orthorhombic Ba$_3$Sr$_4$O$_7$ (space group Immm), K replacing Ba, site 4i at 0 0 0.15
functional: r2SCAN with HSE06 band edges
remark: further charges may be stable
acceptor level (0/−) above E$_v$: 0.57 eV
acceptor level (0/−) below E$_c$: 3.29 eV

monoclinic ordered Mg$_{0.8}$Zn$_{0.2}$O (space group C2/m), vacant Mg site, site 4i at 0.2 0 0.8
functional: HSE06 hybrid DFT
transition level (2+/−) above E$_v$: 0.51 eV
transition level (2+/−) below E$_c$: 4.89 eV
double acceptor level (−/2−) above E$_v$: 0.96 eV
double acceptor level (−/2−) below E$_c$: 4.44 eV

tetragonal Sr$_3$GeO$_5$ (space group P4/ncc), Sr interstitial
functional: HSE06 hybrid DFT
remark: further charges may be stable
transition level (2+/0) above E$_v$: 3.20 eV
transition level (2+/0) below E$_c$: 1.42 eV

KAg5S3 (space group P-62c), Cd on Ag's site, site 6h at 0.36 0.36 0.25
functional: HSE06 hybrid DFT
donor level (+/0) above E$_v$: 1.18 eV
donor level (+/0) below E$_c$: 0.03 eV

orthorhombic MgSiAsP (space group I2$_1$2$_1$2$_1$), Nb replacing Si
functional: DD-RSH-CAM
donor level (+/0) above E$_v$: 0.80 eV
donor level (+/0) below E$_c$: 1.23 eV
acceptor level (0/−) above E$_v$: 1.73 eV
acceptor level (0/−) below E$_c$: 0.30 eV

tetragonal Cu$_2$MgO$_4$ (space group I4$_1$/a), Li replacing Mg
functional: r2SCAN with HSE06 band edges
transition level (+/−) above E$_v$: 0.77 eV
transition level (+/−) below E$_c$: 1.35 eV

Si, Ag–H complex (Ag$_{Si}$–H$_{i}$)
functional: HSE06 hybrid DFT
remark: at or just beyond a band edge in HSE06
double donor level (2+/+) above E$_v$: -0.07 eV
double donor level (2+/+) below E$_c$: 1.21 eV
double acceptor level (−/2−) above E$_v$: 1.14 eV
double acceptor level (−/2−) below E$_c$: 0.01 eV

orthorhombic LiInSe$_2$, Ni replacing Li
functional: HSE06 hybrid DFT
donor level (+/0) above E$_v$: 1.48 eV
donor level (+/0) below E$_c$: 1.17 eV

trigonal AlSiO$_3$ (space group P$\bar{3}$1m), vacant O site
functional: r2SCAN with HSE06 band edges
double donor level (2+/+) above E$_v$: 1.80 eV
double donor level (2+/+) below E$_c$: 5.01 eV
donor level (+/0) above E$_v$: 2.25 eV
donor level (+/0) below E$_c$: 4.57 eV
acceptor level (0/−) above E$_v$: 5.85 eV
acceptor level (0/−) below E$_c$: 0.97 eV

monoclinic Al$_4$TiO$_8$ (space group C2/m), Al antisite on the Ti site
functional: r2SCAN with HSE06 band edges
remark: further charges may be stable
acceptor level (0/−) above E$_v$: 1.76 eV
acceptor level (0/−) below E$_c$: 2.41 eV

monoclinic HfO$_2$, Lu–Y complex (Lu$_{Hf}$–Y$_{Hf}$)
functional: PBE0
transition level (0/2−) above E$_v$: 1.50 eV

alpha-quartz SiO$_2$ (space group P3$_2$21), N–S complex (N$_{O}$–S$_{O}$)
functional: r2SCAN meta-GGA
remark: the host may rearrange around N_O–S_O(+3); N_O–S_O(+3) may not be converged; the host may rearrange around N_O–S_O(+2)
triple donor level (3+/2+) above E$_v$: -0.64 eV

orthorhombic CuBSe$_2$ (space group Pna2$_1$), Be replacing B
functional: HSE06 hybrid DFT
acceptor level (0/−) above E$_v$: 0.07 eV
acceptor level (0/−) below E$_c$: 2.54 eV

tetragonal Cd$_3$BeTe$_4$ (space group I$\bar{4}$2m), Li replacing Be
functional: r2SCAN+rVV10 with HSE06 band edges
acceptor level (0/−) above E$_v$: 0.12 eV
acceptor level (0/−) below E$_c$: 1.94 eV

hexagonal La$_3$AgSiSe$_7$ (space group P6$_3$), vacant La site
functional: HSE06 hybrid DFT
transition level (−/3−) above E$_v$: 0.83 eV
transition level (−/3−) below E$_c$: 1.53 eV

orthorhombic KGaH$_4$ (space group Pnma), Zn replacing Ga
functional: r2SCAN with HSE06 band edges
remark: further charges may be stable
transition level (+/−) above E$_v$: 3.36 eV
transition level (+/−) below E$_c$: 2.88 eV

bixbyite Sc$_2$O$_3$, Al–vacancy complex (Al$_{Sc}$–Va$_{Sc}$)
functional: r2SCAN meta-GGA
remark: the host may rearrange around Al_Sc–v_Sc(+2); the host may rearrange around Al_Sc–v_Sc(+1)
double donor level (2+/+) above E$_v$: 0.07 eV

orthorhombic BiSbSe$_3$ (space group Pnma), Te replacing Sb
functional: r2SCAN+rVV10 with HSE06 band edges
transition level (+/−) above E$_v$: 1.07 eV
transition level (+/−) below E$_c$: 0.27 eV

hexagonal La$_2$O$_3$ (space group P$\bar{3}$m1), C replacing O, site 1a at 0 0 0
functional: HSE06 hybrid DFT
remark: further charges may be stable
double acceptor level (−/2−) above E$_v$: 3.65 eV
double acceptor level (−/2−) below E$_c$: 1.64 eV

monoclinic GaSe (space group C2/m), I replacing Se, site 4i at 0.04 0 0.33
functional: HSE06 hybrid DFT
remark: further charges may be stable
transition level (+/−) above E$_v$: 2.01 eV
transition level (+/−) below E$_c$: 0.15 eV

orthorhombic Cd$_2$ZnSe$_2$S (space group Cmc2$_1$), F replacing Se
functional: HSE06 hybrid DFT
transition level (+/−) above E$_v$: 1.85 eV
transition level (+/−) below E$_c$: 0.17 eV

cubic Y$_2$MgSe$_4$ (space group Fd$\bar{3}$m), Mg interstitial
functional: r2SCAN+rVV10 with HSE06 band edges
remark: further charges may be stable
double donor level (2+/+) above E$_v$: 2.03 eV
double donor level (2+/+) below E$_c$: 0.14 eV
donor level (+/0) above E$_v$: 2.13 eV
donor level (+/0) below E$_c$: 0.04 eV

θ-Al2O3 (space group C2/m), Hf on Al's site next to Hf on Al's site
functional: HSE06 hybrid DFT
remark: the host may rearrange around Hf_Al–Hf_Al(-1)
acceptor level (0/−) above E$_v$: 5.84 eV
acceptor level (0/−) below E$_c$: 0.73 eV

CaB2C2 (space group I4/mcm), interstitial H
functional: DD-RSH-CAM
donor level (+/0) above E$_v$: 0.91 eV
donor level (+/0) below E$_c$: 0.03 eV